Within r2SCAN meta-GGA, diffusion of the pair of substitutional S and a vacancy on Al sites along the Σ5 (310)[001] symmetric tilt grain boundary in CsCl-type RhAl (remark: not checked against measurements) is found to have a segregation energy relative to the same defect in bulk RhAl (negative = favourable) of -2.60 eV.